First-principles data

Compound; Space group; System; Theory; IP [eV]
HfZr3Se8; P-3m1; sheet, 1 layer; HSE06@PBE; 5.95